DFT-PBEsol gives Zn_n (n = 6) on O-precovered Ru(0001) (¼ ML O in hcp hollows, 2×2 periodicity) (unreacted with the surface) (remark: the same calculation in r2SCAN+rVV10 missed its lab check; a larger cell may hold a lower, longer shape; rests on an intact structure that is metastable against reacting with the surface) an energy of the heaped or upright form less the flat-lying form of 0.55 eV.
ωB97X-D3(BJ) predicts that the product complex of the gas-phase protolysis Ni(CH2CHCH2)Cp + CH3CH(CH3)OH → Ni(CH3CH(CH3)O)Cp + CH3CHCH2 (singlet) has a H-C distance (bond that the reaction forms) of 1.10 Å and a H-C Mayer bond order (bond that the reaction forms) of 0.95.
PBEsol on HSE06 geometries gives C on O's site next to Ta on Hf's site in monoclinic HfO2 (P21/c) (charge -2, spin 1/2, on the O site with 4 Hf at a mean 2.20 Å, about C1 symmetry, nucleus: Hf with 6 O at 2.08 to 2.30 Å and 1 C at 2.15 Å, 3.9 Å from the atom with the most spin) (remark: hardly checked against measurements for such a metal; the isotropic part lacks core polarization) an isotropic ¹⁷⁷Hf hyperfine coupling a of 12.3 MHz and an axial ¹⁷⁷Hf hyperfine coupling b (A∥ = a + 2b) of 0.95 MHz.
ωB97M-V/SMD//B3LYP-D4 predicts that the aqueous-phase hydrolysis of the Ge-Si linkage by H3O⁺ in the Ge(SiH3)3-SiH3 cluster representing SiGe (3 further explicit waters, etchant at 1 mol/L, dissociative path) (remark: this method missed its lab check) has a Gibbs energy of the reactant complex relative to the separated reactants (25 °C) of 34.4 kJ/mol, a Gibbs energy of the first transition state relative to the separated reactants (Ge-Si breaks and 2 H transfers, 25 °C) of 211.8 kJ/mol, a Gibbs energy of the intermediate relative to the separated reactants (with the bond broken and nothing in its place, 25 °C) of 156.1 kJ/mol, a Gibbs energy of the second transition state relative to the separated reactants (Ge-O forms, 25 °C) of 177.9 kJ/mol and a Gibbs energy of the product complex relative to the separated reactants (25 °C) of 56.0 kJ/mol.
DFT-PBEsol gives diffusion of the interstitial F along the Σ5 (210)[001] symmetric tilt grain boundary in L12 Al3Sc (remark: not checked against measurements; some host atoms leave their sites in the lowest form) a segregation energy from the same defect in bulk Al3Sc (negative if bound) of -1.12 eV.
DFT (r2SCAN) predicts that a suspended (100)-oriented film, 1.75 nm in thickness, of CoSi (P213, No. 198) (32 atomic layers, both faces Co/Si-terminated and cut 0.87 Å above the next Co/Si layer, with 5.2 F atoms/nm² adsorbed in an ordered layer on the top face) (remark: magnetic here, unlike the bulk, perhaps spuriously) has a relaxed interlayer spacing (layers 1 and 2 from the top, negative as they have swapped) of -0.276 Å, a relaxed interlayer spacing (layers 2 and 3 from the top) of 0.784 Å and a relaxed interlayer spacing (layers 3 and 4 from the top) of 0.256 Å.
HISS gives W on Ga's site with added H near the interface of amorphous SiO2 on β-Ga2O3(-201) (2.6 Å into the β-Ga2O3 from interface 1) (remark: one site in one model; includes a wider rearrangement of the stack; its depth differs with its charge; not checked against measurements) a binding energy (positive if bound) relative to a free H atom (charge +1 before and after) of 1.72 eV.
harmonic transition-state theory on r2SCAN+rVV10//rev-vdW-DF2 gives the reaction cyclo[CCHCHCHCHCH]* → cyclo[CCCHCHCHCH]* + H* on Ru/Si-terminated CsCl-type RuSi(110) precovered with 12.3 Si per nm² (0.97 nm² cell) (remark: the same calculation in rev-vdW-DF2 missed its lab check on clean surfaces' barriers; the surface itself rearranges; the barrier may be too high, as the path starts above the reactants' lowest state) a log10 of the forward rate constant in s⁻¹ (200 °C) of 3.6, a log10 of the forward rate constant in s⁻¹ (300 °C) of 5.2 and a log10 of the forward rate constant in s⁻¹ (400 °C) of 6.3.
HISS gives Mn at the Ge position (Mn(Ge)) in rutile GeO2 (P42/mnm, No. 136) (net spin 3 μB at charge 0 and 4 μB at charge -1) a mass-weighted displacement ΔQ between the charge states (0/-1) of 1.33 amu^½ Å and a largest displacement of an atom between the charge states (0/-1) of 0.14 Å.
PBEsol on HSE06 geometries predicts that Ga on Si's site next to Ga on Si's site in alpha-quartz SiO2 (P3221) (charge -1, spin 1/2, about C1 symmetry, nucleus: Si with 4 O at 1.58 to 1.63 Å, 3.62 Å from the atom with the most spin) has a net spin on the atom (in its Voronoi cell) of 0.000 electrons.
r2SCAN on HSE06 geometries predicts that the F-N pair (F(i)–N(O)) in baddeleyite (ZrO2) (charge -1, spin 1/2, on the O site with 3 Zr at a mean 2.09 Å, about C1 symmetry, nucleus: F with 1 N at 2.16 Å, 3 Zr at 2.23 to 2.54 Å and 3 O at 2.36 to 2.47 Å, part of the defect, 2.16 Å from the atom with the most spin) (remark: this charge is never the stable one) has a net spin on the atom (in its Voronoi cell) of 0.083 electrons.
r2SCAN ΔSCF gives an added C atom (bonded to 4 W at 1.92 to 2.17 Å; in the electrode's outer plane that the polarization points towards) at C on O's site (in the electrode's outer plane that the polarization points towards) in a stack of orthorhombic Hf0.5Zr0.5O2 film between (001)-oriented tungsten electrodes, with 6.0 extra oxygen atoms per square nanometer (remark: atoms' shifts narrowly missed their lab check; one small model of the interface; the stack has a lower, rebuilt form; atoms move off their sites; the oxide's binding energies are probably too high) a core-level C 1s binding energy (from the Fermi level, calibrated to one measured line) of 282.76 eV.
hybrid DFT (HSE06) predicts that Ti on Ga's site near the interface of amorphous Al2O3 on β-Ga2O3(-201) (2.3 Å into the β-Ga2O3 from interface 1) (remark: one site in one model) has a transition level above valence band of β-Ga2O3 (+1/0) of 3.54 eV.
rev-vdW-DF2 predicts that Mo(C6H6)2 adsorbed on tetragonal MoSi2(110) with mixed Mo/Si termination has a zero-point energy change on adsorption of 0.02 eV, a net Bader charge on the adsorbate of 0.10 e, a work function change on adsorption (one adsorbate per 1.61 nm²) of -0.91 eV and a highest harmonic wavenumber of the adsorbate of 3093 cm-1.
DFT (r2SCAN) gives vanadium (V, which isn't a vacancy) on Al's site in rhombohedral LaAlO3 (R-3c) (in its lowest form at each charge) (remark: not checked against measurements) a transition level above valence band (+2/+1) of 1.41 eV.
HSE06 ΔSCF on r2SCAN+rVV10 geometries gives a C atom (in a molecule with no bond to the surface; bonded to 4 C) of intact adsorbed dicobalt hexacarbonyl tert-butylacetylene on (0001)-oriented α-Al2O3 with its surface hydroxylated to 15.3 bridging OH per nm² (coverage 0.73 per nm²) (remark: not checked against measurements) a core-level C 1s binding-energy shift (relative to C bonded to 4 C in gaseous CCTBA) of -0.85 eV.
G0W0@ωB97X-D3(BJ)//ωB97X-D3(BJ) predicts that gaseous Si(NEt2)2 (name: bis(diethylamido)silicon) (remark: not checked against measurements) has a binding energy of occupied level 20 (counted from the highest, with levels of like energy grouped) of 20.9 eV, a binding energy of occupied level 21 (counted from the highest, with levels of like energy grouped) of 23.1 eV, a binding energy of occupied level 22 (counted from the highest, with levels of like energy grouped) of 24.2 eV and a binding energy of occupied level 23 (counted from the highest, with levels of like energy grouped) of 27.5 eV.
PBEsol on r2SCAN geometries predicts that interstitial Sn in Mo2C (Pbcn) (remark: not checked against measurements) has a solution energy (against bulk Sn) of 7.54 eV.
HSE06 on r2SCAN geometries gives an O atom (neighbours In at 2.14 Å (which has 6 O), In at 2.16 Å (6 O), In at 2.17 Å (5 O), In at 2.21 Å (5 O); 3.04 Å from the defect) at an O vacancy (charge 0; the missing O was bonded to 3 In; nearest metals In at 2.3 Å, In at 2.3 Å, In at 2.4 Å, In at 2.8 Å and In at 3.2 Å) in amorphous In-Zn-O with In:Zn = 5:1 (remark: such values missed their lab check; a learned potential made the glass) a quadrupole coupling C_Q of ¹⁷O of 1.15 MHz and a field-gradient asymmetry η of 0.79.
r2SCAN on HSE06 geometries predicts that the W-La pair (W(Hf)–La(Hf)) in HfZrO4 (Pc, No. 7) (polar orthorhombic phase, Hf and Zr in alternate (001) planes, charge -2, spin 3/2, about C1 symmetry, nucleus: Zr with 7 O at 2.05 to 2.31 Å, 3.46 Å from the atom with the most spin) (remark: hardly checked against measurements for such a metal; the isotropic part lacks core polarization; in a test radical the isotropic part was over 25% off the all-electron value) has an axial ⁹¹Zr hyperfine coupling b (A∥ = a + 2b) of -0.40 MHz.
DFT (r2SCAN) predicts that an O atom (neighbours Ga at 1.91 Å (which has 5 O), In at 2.07 Å (5 O), In at 2.17 Å (5 O); 2.17 Å from the defect) at an O vacancy (charge 0; the missing O was bonded to 3 In and 1 Ga; nearest metals In at 1.8 Å, In at 2.0 Å, Ga at 2.1 Å, In at 2.7 Å and Ga at 3.7 Å) in amorphous In-Ga-O with In:Ga = 3:1 (remark: not checked against measurements; a learned potential made the glass; it may ionize in a larger cell; with the core hole its sign may differ) has an initial-state O 1s binding-energy shift (relative to its element's mean in the defect-free film) of 0.28 eV and an initial-state O 1s binding-energy shift (relative to the same atom without the defect) of 0.34 eV.
DFT (r2SCAN) gives a Zn atom (bonded to 4 O; 2.60 Å from the defect) at an O vacancy with one H 2.9 Å away (charge -1; as H on metal; the missing O was bonded to 1 Ga and 3 Zn; the metals nearest to the vacant site are Zn at 1.7 Å, Ga at 1.7 Å, Zn at 1.7 Å, Zn at 2.6 Å and Zn at 2.9 Å) in amorphous 1:3:6 indium-gallium-zinc oxide (remark: such values missed their lab check; a learned potential made the glass; metals trap two of the electrons, and in HSE06 such forms are almost never as stable as charge +1) a quadrupole coupling C_Q of ⁶⁷Zn of 26.9 MHz and a field-gradient asymmetry η of 0.78.
PBEsol on r2SCAN+rVV10 geometries predicts that a freestanding (100)-oriented ZrO2 thin film 6 cation layers thick, cut from the ferroelectric orthorhombic Pca2_1 phase (polar axis c, 1×2 cell, bare, doped with 1 Ta for Zr and 1 N for O per 51 Å² cell, dopants in the second cation layer) (remark: the same calculation in r2SCAN+rVV10 missed its lab check; the doped film is only metastable; the doped film is only metastable with the dopants in the middle) has a segregation energy from the film's middle (negative if favorable) of -0.148 eV per Ta.
hybrid DFT (HSE06) predicts that the vacancy-Ge pair (V(Al)–Ge(Al)) in wurtzite AlN (P63mc, No. 186) (charge -1, spin 1/2, about Cs symmetry, nucleus: Al with 4 N at 1.87 to 1.93 Å, 1.87 Å from the atom with the most spin, mean of 2 alike) has a quadrupole coupling eQVzz/h of ²⁷Al of 6.70 MHz, a field-gradient asymmetry η of 0.10, a net spin on the atom (in its Voronoi cell) of -0.002 electrons, a net s spin on the atom (in its PAW sphere) of -0.003 electrons, a net p spin on the atom (in its PAW sphere) of -0.006 electrons and a net d spin on the atom (in its PAW sphere) of 0.003 electrons.